First-principles data

Compound & Symmetry & Case & Functional & Remark & Surface energy relative to the bulk and H2 molecules [J/m²] \\
\hline
wurtzite Si₀.₅Ge₀.₅ & P6₃mc, No. 186 & (101̄0) surface, 10.2 Å film, hydrogen-capped & MACE-MPA-0 (machine-learned potential) & - & 0.142 \\
ordered Si₀.₅Sn₀.₅ & Cm, No. 8 & (010) surface, 4.2 Å film, hydrogen-capped & DFT (r2SCAN) & - & 0.252 \\
3C-SiC & - & (110) surface, 10.8 Å film, hydrogen-capped & PBE+D3 & doubtful: it includes the strain energy of another functional's geometry & 0.076 \\
Ge & - & (111) surface, 16.6 Å film, hydrogen-capped & SevenNet-l3i5 (machine-learned potential) & - & 0.347 \\
BC8 Si & - & (110) surface, 11.8 Å film, hydrogen-capped & PET-OMat-S (machine-learned potential) & - & 0.035 \\
SiGe₅ & I4̄m2, No. 119 & (100) surface, 4.0 Å film, hydrogen-capped & DFT (LDA) & - & 0.121 \\
zinc blende Sn₀.₅Ge₀.₅ & - & (110) surface, 6.5 Å film, hydrogen-capped & DFT (PBEsol) & - & 0.398 \\
hexagonal diamond Sn & P6₃/mmc, No. 194 & (0001) surface, 3.8 Å film, hydrogen-capped & PET-OMAD-S (machine-learned potential) & - & 0.389 \\